{"compound": "langbeinite-type Cs2Mg2W3O12", "method": "r2SCAN", "electron self-trapping energy [eV]": 1.16, "depth of the self-trapped electron's level [eV]": 2.67, "depth of the level of an electron self-trapped on W [eV]": 2.67}
{"compound": "rhombohedral HgTiO3", "space_group": "R3c", "method": "r2SCAN", "remark": "no self-trapped carrier was found", "electron self-trapping energy [eV]": 0.00}